DFT results

r2SCAN on r2SCAN+rVV10 geometries predicts that a C atom (in a molecule with no bond to the surface; bonded to 4 C) of intact adsorbed tBuCOOH on a-SiO₂ (4.1 OH/nm²) (at a coverage of 0.69/nm²) (remark: one small patch, and a learned potential made the glass; the surface is metastable, as it has a lower form) has a ground-state QTAIM charge of C of 0.05 e, a net Bader charge of the core-ionized carbon atom, core-hole charge included of -1.00 e and a screening electrons gained by the adsorbate with the core hole (Bader count, which overstates charge transfer) of 0.07.